Calculated properties

At the r2SCAN level, a Hf–H defect pair (Hf_Al–H_i) in wurtzite aluminum nitride (charge 0, Cs symmetry, atom: the defect's H, with 2 Al, 1 Hf and 1 N as neighbours) shows a largest wavenumber from the one-atom partial Hessian (rest of the lattice frozen) of 1876 cm^-1, a second-highest vibrational wavenumber from the single-atom partial Hessian (all other atoms frozen) of 1461 cm^-1 and a lowest principal Einstein frequency of the atom with the rest of the lattice held fixed of 1261 cm^-1.

At the r2SCAN level, a F–Si defect pair (F_O–Si_Ge) in alpha-quartz germania (charge +1, C1 symmetry, atom: the defect's Si, with 1 F and 3 O as neighbours) shows a largest wavenumber from the one-atom partial Hessian (rest of the lattice frozen) of 695 cm^-1, a second-highest vibrational wavenumber from the single-atom partial Hessian (all other atoms frozen) of 677 cm^-1 and a lowest principal Einstein frequency of the atom with the rest of the lattice held fixed of 666 cm^-1.

According to r2SCAN, Mg on Si's site next to Sc on Si's site in 4H-SiC in P63mc (4H polytype, charge -1, Cs symmetry, atom: the defect's Mg, with 4 C as neighbours) (remark: the ground state's spin is unsure) has a largest wavenumber from the one-atom partial Hessian (rest of the lattice frozen) of 419 cm^-1, a second-highest vibrational wavenumber from the single-atom partial Hessian (all other atoms frozen) of 380 cm^-1 and a lowest principal Einstein frequency of the atom with the rest of the lattice held fixed of 354 cm^-1.

According to RPBE at r2SCAN's lattice, a S–S defect pair (S_C–S_C) in C (carbon) in Fd-3m (charge +1, C2h symmetry, atom: the other of the defect's two S, with 3 C and 1 S as neighbours) has a largest wavenumber from the one-atom partial Hessian (rest of the lattice frozen) of 792 cm^-1.